| Compound | System | measured | Functional | Remark | Surface energy [J/m²] |
|---|---|---|---|---|---|
| bcc W(110) surface | d_slab = 8.9 Å | W (Im-3m): mean surface energy = 2.765 J/m² | DFT-r2SCAN | doubtful: it includes the strain energy of another functional's geometry | 3.50 |